* ScAl (Pm-3m), isolated 1.43 nm thick (110) slab, 6-layer slab at 300 K, current in the [001] direction: RPBE on rescaled r²SCAN geometries (remark: not checked against measurements) ballistic conductance per unit width for a Fermi level shift of -0.2 eV 6.45 G₀/nm, ballistic conductance per unit width for a Fermi level shift of -0.1 eV 6.48 G₀/nm, ballistic conductance per unit width for a Fermi level shift of +0.1 eV 7.75 G₀/nm, ballistic conductance per unit width for a Fermi level shift of +0.2 eV 8.55 G₀/nm
* loss of the neutral acac ligand on electron-impact ionization of Mg(OH)(acac) vapor, giving Mg(OH)⁺ and 2 e⁻, acac: acetylacetonato: CCSD(T)//ωB97X-D3(BJ) (remark: not checked against measurements) 0 K thermochemical limit for the reaction 12.61 eV
* dissociation of adsorbed CH2N into CH2* and N* on Al-terminated NiAl(100): optB88-vdW//rev-vdW-DF2 (remark: not checked against measurements) ΔE_rxn (species adsorbed separately) -1.10 eV
* a-GaZnO (Ga:Zn = 1:2), O atom (neighbours Ga at 1.83 Å (which has 4 O), Ga at 1.87 Å (4 O), Zn at 2.03 Å (4 O)), undefected host, quenched structure no. 6: HSE06 ΔSCF on r²SCAN geometries (remark: not checked against measurements; a learned potential made the glass) O 1s XPS binding energy shift vs. the mean over O atoms in the defect-free film 0.61 eV
* diamond (C), point defect Au_C, charge 0, spin 3/2, about Td symmetry, nucleus: C with 4 C at 1.52 to 1.54 Å, 5.07 Å from the atom with the most spin, mean of 12 alike: PBEsol on HSE06 geometries A_iso(¹³C) 1.97 MHz, ¹³C anisotropic hyperfine parameter b (A∥ = a + 2b) 0.46 MHz, site spin magnetisation (Voronoi-cell integration) 0.008 electrons
* 4H-SiC (P63mc), point defect Ca_C, 4H host, Ca at a hexagonal C site (off-site relaxed), charge +3, 1 unpaired electron, without free-carrier scattering, 1e20 defects per cm³, averaged over all directions: PBEsol (partly with r²SCAN force constants) + T-matrix and Boltzmann transport (remark: the same calculation in r2SCAN missed its lab check on dopants that give free carriers; the defect's scattering is probably a little low; leaves out scattering by the defect's spin or reorientation; may not be converged in the phonon mesh; rough, as its electronic state depends on the k-points) decrease in the lattice contribution to the thermal conductivity at 300 K 70 %, 1/κ_defective − 1/κ_pristine at 300 K 5.4 m K/kW
* CaO (Fm-3m), tensile axis ∥ [100], all other σ_ij = 0: r²SCAN (remark: this method missed its lab check; in r2SCAN an instability sets in before the peak) ideal tensile strength (first maximum of the true stress) 13.0 GPa, theoretical strength as a fraction of the modulus of elasticity E 0.063
* RhSi (Pnma), P on Si's site near Si on Rh's site: RPBE (remark: not checked against measurements) E_f − E_f(P_Rh) -0.17 eV
* diffusion of the interstitial N in bulk tetragonal MoSi2: GGA-PBEsol (remark: the same calculation in r2SCAN missed its lab check) migration activation energy 0.94 eV
* wurtzite AlN (P63mc), S on N's site next to a vacancy of N, charge -1, spin 1/2, about C1 symmetry, nucleus: Al with 2 N at 1.97 to 2.00 Å, 1 S at 2.33 Å and 1 Al at 2.45 Å, 2.81 Å from the atom with the most spin: DD-PBE0 on HSE06 geometries e²qQ/h of ²⁷Al -9.14 MHz, site spin magnetisation (Voronoi-cell integration) 0.188 electrons
* an extra Li atom in amorphous Ir45Ta55, relaxed from the largest voids, mean over sites: RPBE on r²SCAN geometries (remark: not checked against measurements; a learned potential made the glass; some hops end in hardly any well) saddle-point energy of the lowest-barrier hop relative to bulk Li 1.65 eV
* PtAl2 (Fm-3m), point defect Rh_Al: r²SCAN Bader charge on Rh -0.34 e, magnetic moment on the Rh atom 0 μB, relaxation volume -1.1 Å³, shortest Rh-Pt interatomic distance 2.60 Å, shortest Rh-Al interatomic distance 2.91 Å
* amorphous 1:2:1 indium-gallium-zinc oxide, O atom (bonded to 3 Ga; 3.50 Å from the defect) at interstitial H (charge +1; as a hydroxyl; nearest metals Ga at 2.4 Å, Ga at 2.8 Å, Ga at 2.8 Å, Zn at 2.8 Å and Ga at 2.9 Å): r²SCAN (remark: such values missed their lab check; a learned potential made the glass; includes a lasting rearrangement of the glass) ¹⁷O quadrupole coupling constant (C_Q) 4.62 MHz, η (EFG) 0.58
* Si-I, nearest-neighbor B_Si–Ni_i pair, charge 0, spin 1/2, about Cs symmetry, nucleus: Si with 4 Si at 2.36 to 2.44 Å and 1 Ni at 2.44 Å, 2.44 Å from the atom with the most spin, mean of 2 alike: DD-PBE0 on HSE06 geometries (remark: another electronic state than HSE06's) site spin magnetisation (Voronoi-cell integration) 0.032 electrons
* single C atom adsorbed on monolayer MoSe2: r²SCAN+rVV10 (remark: not checked against measurements; one such structure, met by chance) E_ad from the free atom, after surface incorporation or rearrangement -4.477 eV
* Pd2Si (P-62m), Ru on Si's site, the lowest of the inequivalent sites, rich limits set by the pure elements or spontaneous vacancies, ignoring other compounds: optB86b-vdW on r²SCAN geometries (remark: not checked against measurements) defect formation energy of dissolved Ru, Pd-rich chemical potentials, bulk Ru reference 1.67 eV, defect formation energy of dissolved Ru, Si-rich chemical potentials, bulk Ru reference 3.69 eV